formula; space group; functional; remark; result
orthorhombic GaAsSe; Pnma; HSE06+D3; relaxed again to a volume 8% smaller than its try's; "ω_max(Γ) in HSE06 without LO-TO splitting 321 cm⁻¹; HSE06 Raman efficiency of the most intense line above 50 cm⁻¹ 7145.9 10⁻⁹ per cm and steradian; strongest-peak-to-total Raman area ratio A_peak/A_total (HSE06) 32 %; total Raman dS/dΩ (HSE06, non-LO modes with ω > 50 cm⁻¹) 22324.2 10⁻⁹ per cm and steradian; wavenumber of the most intense Raman band calculated with HSE06 205 cm⁻¹"
(101̄)-oriented monoclinic TaHoCa₂O₆ surface; P2₁/c; r2SCAN; 4f levels left out; ionization potential (IP) 5.80 eV